First-principles data

Q: What does r2SCAN meta-GGA give for KLiFe2O4 (space group Pc)?
A: The E$_f$ is -1.83 eV atom⁻¹.